Simulation summary

K3LiNp2S6 (space group C2/m, monoclinic), 237Np Mössbauer parameters by r2SCAN+rVV10 => Np isomer shift δ (vs. NpAl2) -4 mm/s
Tl2SrUS4 (space group P2/m, monoclinic) by r2SCAN+rVV10 => hull distance 33 meV atom⁻¹, atomization energy per atom 4.59 eV/atom, calculated density 6.46 g/cm3, E_form (SOC) -1.427 eV/atom
La2Ir4ZnP3 (space group P-4m2, tetragonal) by r2SCAN => second-order elastic constant C11 254 GPa, second-order elastic constant C12 142 GPa, second-order elastic constant C13 142 GPa, second-order elastic constant C33 268 GPa, second-order elastic constant C44 79.4 GPa, second-order elastic constant C66 81.4 GPa
NaSr3Y(PO4)3F (space group P-3, trigonal) by r2SCAN => hydrostatic pressure coefficient of the energy gap 73.6 meV/GPa, calculated band-gap deformation potential dE_g/d ln V -6.03 eV, calculated V(∂Eg^dir/∂V) -6.05 eV, bulk modulus under hydrostatic loading 81.9 GPa